| Crystal | Symmetry | System | Theory | N(E) within ~0.4 eV of EF [states/eV per atom] |
|---|---|---|---|---|
| Al₉MoWTi | Fmm2 | - | OFR2 | 0.358 |
| SnGe₂Si₃C₂ | Cm | - | TM | 0.166 |
| Zn₂SrGeSi | I4mm | neutral Ge on the Si site (Ge_Si), supercell of 25 atoms | DFT-r2SCAN | 0.184 |
| AuTi₃H₃ | Pm-3n | neutral Ti on the Au site (Ti_Au), supercell of 28 atoms | DFT-HSE06 | 0.286 |